Formula & Symmetry & Theory & Formation energy [eV/atom] \\
\hline
Ni2Cu3Al6 & P-3m1 & r2SCAN meta-GGA & -0.40 \\
NbNiGe & Pnma, #62 & r2SCAN meta-GGA & -0.53 \\
Pa$_2$Ni$_6$Ru$_2$P & Amm2, #38 & r2SCAN meta-GGA & -0.52 \\
HgGa$_3$Te$_2$ & P3m1, #156 & r2SCAN+rVV10 & -0.13 \\
Sr$_3$PO$_4$N & Fmm2, #42 & r2SCAN meta-GGA & -2.69 \\
Cs$_2$AuRhCl$_6$ & P$\bar{3}$m1, #164 & r2SCAN meta-GGA & -1.29 \\
LaIrZnGe$_2$ & P4/nmm, #129 & r2SCAN meta-GGA & -0.75 \\
B$_4$O$_5$S & P2$_1$/m, #11 & r2SCAN+rVV10 & -2.19 \\